Simulation summary

Calculations on tetragonal GaCu4Y5(110) surface (P4/mmm) (9.7 Å film) with LDA yield an average DOS within approximately ±0.2 eV of the Fermi level of 0.844 states/eV per atom.

With HSE06, we obtain for a slab cut parallel to the (110) plane of InCuAgHf (about 14 Å thick, with Li for the outermost Ag) (remark: doubtful) an average DOS within approximately ±0.2 eV of the Fermi level of 0.351 states/eV per atom.

Calculations on tetragonal Ni2NdGe2 (I4/mmm) with HSE12 yield an average DOS within approximately ±0.2 eV of the Fermi level of 0.195 states/eV per atom, a spin polarization near the Fermi level of 20.92 % and a maximum atom-resolved spin moment of 3.071 μ_B.

With HSE06, we obtain for the (10-10) surface of MnIr3Al2 (P-3m1) (3.7 Å film) an average DOS within approximately ±0.2 eV of the Fermi level of 0.499 states/eV per atom, a spin polarization near the Fermi level of 19.32 % and a maximum atom-resolved spin moment of 4.098 μ_B.